Calculated properties

compound; case; theory; remark; work function [eV]
FeS (iron monosulfide); 2D sheet, +1.5% in-plane uniaxial strain perpendicular to the shortest lattice vector, other dimensions fixed; GGA-PBEsol; -; 4.90
NbPdS6Ta; 2D sheet, uniaxial Δa/a0 = +6%, with a the shortest lattice vector; GGA-PBEsol; doubtful; 5.86
GeIn4SnTe8; 2D sheet; HSE06; doubtful: this k-mesh is coarse for a metal; 5.33
CuSnO2; sheet, +1.6% uniaxial strain in its plane, at right angles to a shortest lattice vector; GGA-PBEsol; doubtful; 5.32